First-principles data

We ran DFT (r2SCAN) on a (111)-oriented Cs4MgBi2 surface (Pbca) and found that its ionization potential is 2.2 eV.
When a (110)-oriented InSnTaO6 surface (P42nm) is calculated with DFT (r2SCAN), the ionization potential is 6.8 eV.
When a (010)-oriented Cs3Bi2NbV2O12 surface (Cc) is calculated with DFT (r2SCAN), the ionization potential is 5.3 eV.
We ran r²SCAN+rVV10 on a (001)-oriented PdSeS surface (P212121) and found that its ionization potential is 5.0 eV.
We ran r²SCAN+rVV10 on a (10-1)-oriented B6O7N5H11 surface (P21) and found that its ionization potential is 6.5 eV.
When a (11-20)-oriented InAl4BiSb4 surface (R3m) is calculated with r²SCAN+rVV10, the ionization potential is 4.8 eV.
We ran r²SCAN+rVV10 on a (11-20)-oriented InGaAl3BiSb4 surface (R3m) and found that its ionization potential is 4.8 eV.
When the (100) surface plane of irarsite (IrAsS) (P213) is calculated with r²SCAN+rVV10, the ionization potential is 5.2 eV.
When a (110)-oriented Fe2WO6 surface (P42/mnm) is calculated with r²SCAN+U, the ionization potential is 7.9 eV.
When a (0001)-oriented Cs3InV2O8 surface (P-3m1) is calculated with DFT (r2SCAN), the ionization potential is 5.3 eV.
We ran DFT (r2SCAN) on the (100) surface of Ba3SiO (I4/mcm) and found that its ionization potential is 1.7 eV.
We ran DFT (r2SCAN) on the (101) surface of BeGaBO4 (I212121) and found that its ionization potential is 6.4 eV.
We ran DFT (r2SCAN) on a (100)-oriented AgAlSi2As4 surface (I-42m) and found that its ionization potential is 5.1 eV.
When the (11-20) surface of GaAl2Si2As3 (P63mc) is calculated with r²SCAN+rVV10, the ionization potential is 5.2 eV.
When the (0001) surface of MgPd3O7 (R-3) is calculated with r²SCAN+rVV10, the ionization potential is 7.9 eV.
When a (100)-oriented Zn2AlO2N surface (Cmc21) is calculated with DFT (r2SCAN), the ionization potential is 5.8 eV.
We ran DFT (r2SCAN) on a (010)-oriented TiO2 surface (Pbcn) and found that its ionization potential is 7.2 eV. When TiO2 (anatase, I41/amd) is measured, the ionisation energy is 7.3 eV (valence band maximum relative to vacuum).
We ran DFT (r2SCAN) on a (001)-oriented BaRh2SnO6 surface (Cmcm) and found that its ionization potential is 1.9 eV.
When a (100)-oriented KAl2GeAs surface (P21/c) is calculated with r²SCAN+rVV10, the ionization potential is 1.2 eV.
We ran DFT (r2SCAN) on a (10-14)-oriented CaMg4SnBi2 surface (R-3m) and found that its ionization potential is 3.8 eV.
We ran DFT (r2SCAN) on a (001)-oriented Zn3Ga9O16 surface (P-4m2) and found that its ionization potential is 6.0 eV.
When the (010) surface of GeAs2 (Pmc21) is calculated with DFT (r2SCAN), the ionization potential is 5.4 eV.
When a (112)-oriented Sr3WO6 surface (P21/c) is calculated with DFT (r2SCAN), the ionization potential is 5.2 eV.
We ran DFT (r2SCAN) on a (100)-oriented Ge3P4 surface (P-43m) and found that its ionization potential is 5.2 eV.